First-principles data

crystal  symmetry  system  functional  remark  result
hydroxylated α-Al₂O₃(0001) with 15.3 bridging OH/nm²  -  reaction O-MoF5* + H2O → O-MoF4(OH)* + HF (co-reactant's ligand exchange; following O-H* + MoF6 → O-MoF5* + HF; the grafted Mo is bonded to one O of the surface), 1.37 nm² supercell  rev-vdW-DF2//r2SCAN+rVV10  not checked against measurements; other bonds change too  ΔE_rxn from the separated reactants to the separated products -0.47 eV; E_des of the gaseous product 0.15 eV
amorphous form of InGaZnO₄  -  O vacancy (charge +1; the missing O was bonded to 2 In, 1 Ga and 1 Zn; nearest metals Zn at 2.2 Å, In at 2.3 Å, In at 2.3 Å, Ga at 2.5 Å and Zn at 3.3 Å)  r2SCAN  not checked against measurements; a learned potential made the glass; the structure isn't a minimum in HSE06; it may ionize in a larger cell; this form is never the stable one in HSE06  second-moment width √M2 of the full In, Ga and H ESR hyperfine envelope 476.4 mT; square root of the second central moment of the full EPR spectrum due to In, Ga and H hyperfine interactions without the nucleus contributing most 20.1 mT; fractional spin participation ratio in a supercell of approximately 170 atoms 0.043
Al-doped polar orthorhombic (Pca2_1) Hf₀.₅Zr₀.₅O₂ with Al on 6.25% of cation sites, compensating vacancies on 1.56% and uncompensated vacancies on 3.12% of the O sites  -  zero external stress, single Hf₁₅Zr₁₅Al₂O₆₁ SQS cell, concerted ferroelectric switching via tetragonal geometry  HSE06 on r2SCAN+rVV10 geometries  not checked against measurements  polarization switching barrier 63.5 meV per formula unit
a-HfO₂ (6.7 OH/nm²)  -  reaction O-H* + Hf(NMe2)4 → O-Hf(NMe2)3* + HNMe2 (Hf(NMe2)4 = tetrakis(dimethylamido)hafnium) at a full inhibitor layer of 1,2,4-triazole (bound by triazole + OH* → C2H2N3* + H2O; 4.2 per nm²), less one molecule per cell,, surface cell area 1.19 nm²  HSE06-D3(BJ)//r2SCAN+rVV10  not checked against measurements; one patch of a glass that a learned potential made  reaction energy from the separated reactants to the adsorbed products -1.64 eV; ΔE_rxn (separated reactants → separated products) -1.37 eV
reaction Ni(CH2CHCH2)(Cp)* + H* → Ni(CH2CHCH2)* + CpH* on Ni(111)  -  -  r2SCAN+rVV10//rev-vdW-DF2  this method puts whole depositions too far uphill  ΔEr (each adsorbed species calculated separately) -0.75 eV
Nb(110) whose terrace holds 3.3 Cl atoms per nm²  -  etch step *NbCl + *Cl → NbCl2(g) (the Nb is an adatom, and takes Cl from the terrace), 1.23 nm² supercell  r2SCAN+rVV10  not checked against measurements; the open-shell product is less sure; the saddle may be that of another motion  highest overall barrier between any state and a later state, with the desorption step counted 5.36 eV
bilayer-stepped 4H-SiC(0001̄), otherwise H-saturated  -  reaction SiH3CH3(g) → SiH2CH3* + H* (dissociative adsorption; SiH2CH3 goes to the C atom and H to the Si atom) at an atom of a step's edge and the lower terrace's nearest (bare Si and bare C), 2.62 nm² supercell  r2SCAN+rVV10  the saddle may be that of another motion  net Bader charge of the reacting C atom at the saddle point -2.79 e; net Bader charge of the reacting H atom at the saddle point -0.76 e
clean Mo(110)  -  surface Mo atom (bonded to 10 Mo, and to 2 C of the adsorbate; 0.1 Å above the adsorbate-free surface's top heavy atom) beside intact adsorbed PhSH, adsorbate coverage of 0.89 per nm²  PBEsol ΔSCF on r2SCAN+rVV10 geometries  its lab check passed, but had no case like this; at best metastable, as a reacted form is lower  Mo 3d5/2 core-level binding energy relative to EF (calibrated against one experimental peak) 227.75 eV; molybdenum 3d5/2 core-electron binding energy shift (ΔCEBE) from the same level in the substrate -0.15 eV
reaction Ru(EtCp)(dmpd)* → Ru(EtCp)* + dmpd* on Ru(0001) precovered with 5.0 H per nm²  -  1.59 nm² cell, dmpd: 2,4-dimethylpentadienyl  RPBE//rev-vdW-DF2  the search may have missed a lower arrangement of the layer; any barrier to entering the layer is left out; DFT didn't follow the whole path  apparent activation barrier, referenced to the gas-phase reactant 1.79 eV
Mo in place of Si at the (011) twin boundary in C54-phase TiSi₂  -  0.88 solutes/nm², a < b < c setting  LAK + Landauer transport  the same calculation in r2SCAN missed its lab check on pure metals' clean boundaries; may not be converged  ΔγGB (specific resistance change from the clean GB) 0.257 fΩ m²; resistance–area product (RA) 1.07 fΩ m²; electron reflection coefficient R (mean) 39.7 %; Landauer–Büttiker conductance per unit area 0.3709 ×10¹⁵ S/m²
gas-phase reaction Ta(vinyl)Cl4 → TaCl4 + vinyl  -  -  PBE0-D3(BJ)  not checked against measurements  bond dissociation enthalpy (BDE) at 298 K 255.8 kJ/mol; ΔrS(298 K, 1 bar) 171 J/(mol K)
wurtzite AlN with Be on 12.5% of the cation sites and Ti on 12.5% of the cation sites  -  stress-free, one quasi-random Al36Be6Ti6N48 cell, single domain  HSE06  not checked against measurements  elastic modulus C11 370 GPa; elastic modulus C12 144 GPa; elastic modulus C13 125 GPa; elastic modulus C33 283 GPa; elastic modulus C44 116 GPa
AlN(0001) with NH₃ on one quarter of the topmost Al atoms and NH₂ on all the others  -  band of the N-H stretch of hydrogen-bonded NH2 bonded to Al (3 modes per cell), 1.0 nm² surface cell  rev-vdW-DF2  the slab has an unscreened polarization field  average length of the stretching bonds 1.030 Å
the aqueous oxidation of the Si-Ge bond of SiH(OH)2-GeH3 (a cluster model of SiGe) by H2O2  -  3 further explicit waters, etchant at 1 mol/L, multistep oxidation  B3LYP-D4/C-PCM  this method missed its lab check; ωB97M-V's barriers for Ge and SiGe are far above those from measured etch rates  Gibbs free energy at 25 °C of the upper point relative to the lower point (points taken from the ωB97M-V barrier) 75.8 kJ/mol
dissociation of an isolated BH(NH₂) molecule into B(NH₂) and H⁻ upon capture of a free electron  -  -  r2SCAN-D4//ωB97X-D3(BJ)  not checked against measurements  minimum energy thermochemically required for the reaction at 0 K 2.60 eV
amorphous SiO2 with 4.1 OH per nm²  -  reaction O-H* + Hf(MeCp)2Me2 → O-Hf(MeCp)2Me* + CH4 (Hf(MeCp)2Me2 = dimethylbis(methylcyclopentadienyl)hafnium) at a full inhibitor layer of bis(dimethylamino)dimethylsilane (bound by SiMe2(NMe2)2 + H* → SiC4H12N* + C2H7N; 2.1 per nm²), less one molecule per cell,, 1.45 nm² cell  r2SCAN+rVV10  one patch of a glass that a learned potential made; the reference layer relaxed to a lower form; the slab has a lower form  net Bader charge of the reacting O atom at the TS -1.50 e; net Bader charge of the reacting H atom at the TS 0.54 e; net Bader charge of the reacting Hf atom at the TS 2.18 e; net Bader charge of the reacting C atom at the TS -0.51 e
gas-phase ion-pair formation e⁻ + GeH2(NMe2) → GeH2⁻ + NMe2⁺ + e⁻  -  -  CCSD(T)//ωB97X-D3(BJ)  not checked against measurements; a ground state's spin is unsure; the ion is taken intact, though it has a lower isomer  minimum energy thermochemically required for the reaction at 0 K 10.01 eV
B at the Σ11 (113)[1-10] symmetric tilt grain boundary in fcc Rh  -  one solute atom per 0.84 nm²  r2SCAN  only its sign was checked against measurements  Rice-Wang change in cleavage work per impurity atom (negative when embrittling), impurity at its minimum-energy site on either cleaved surface -0.12 eV; ΔW_sep per unit area with the solute on its preferred fracture surface, at the most stable site -0.02 J m⁻²
dimer-reconstructed clean (100) surface of silicon, p(2×2) with buckled dimers  -  etch step (*Si)2(*SiF)SiF → (*Si)2SiF2 + *Si (F moving from its neighbour; once the site has reacted with 1 F2), 1.18 nm² supercell  RPBE//r2SCAN+rVV10  r2SCAN+rVV10 missed its lab check on barriers  energy barrier 1.82 eV; barrier height for the reverse reaction 0.28 eV
amorphous indium gallium zinc oxide with an atomic ratio of In:Ga:Zn = 2:3:1  -  O atom (bonded to 1 In and 2 Ga; 2.86 Å from the defect) at an O vacancy holding one H (charge +1; as H on metal; the missing O was bonded to 2 In, 1 Ga and 1 Zn; nearest metals Ga at 1.8 Å, In at 2.1 Å, Zn at 2.5 Å, In at 2.5 Å and In at 3.6 Å)  HSE06 on r2SCAN geometries  such values missed their lab check; a learned potential made the glass  ¹⁷O quadrupolar coupling constant C_Q 4.64 MHz
clean RuAl(110)  -  Co atom (bonded to 5 C and Co) of intact adsorbed dicobalt hexacarbonyl tert-butylacetylene, adsorbate coverage of 1.00 per nm²  r2SCAN ΔSCF on r2SCAN+rVV10 geometries  its lab check passed, but had no case like this; its calibration, in a metal, may not carry over; at best metastable, as a reacted form is lower; less sure for a transition metal in a compound  Co 2p3/2 core-level binding energy relative to EF (calibrated against one experimental peak) 779.99 eV
a-TiO₂ (4.1 OH/nm²)  -  reaction HfCp(NMe2)3 → Hf(C5H5)(NMe2)2* + NMe2* (HfCp(NMe2)3 = (cyclopentadienyl)tris(dimethylamido)hafnium), surface cell area 1.46 nm²  optB88-vdW//r2SCAN+rVV10  r2SCAN+rVV10 missed its lab check on barriers; a higher saddle may lie on the way; one patch of a glass that a learned potential made; the adsorbed molecule has a nearly broken bond  transition-state energy relative to the adsorbed state 0.07 eV
clean Cu(111)  -  reaction Ru(chd)(CO)3 → Ru(CO)3* + chd* (Ru(chd)(CO)3 = tricarbonyl(1,3-cyclohexadiene)ruthenium), surface cell area 0.88 nm²  optB88-vdW//r2SCAN+rVV10  r2SCAN+rVV10 missed its lab check on barriers; a lower path may exist; a lower, reacted state exists; crowded by its periodic images  transition-state energy relative to the adsorbed state 0.05 eV
wurtzite gallium(III) nitride  P6₃mc  complex of H at an interstitial site and Ga-site Al, most stable configuration of each charge state  DD-r2SCAN  not checked against measurements  trap level Et − Ev (-/+) 2.97 eV; d(ET − EV)/dp, +1/-1 level -10 meV/GPa; pressure coefficient of the depth of the (+1/-1) charge transition level below the conduction band edge 48 meV/GPa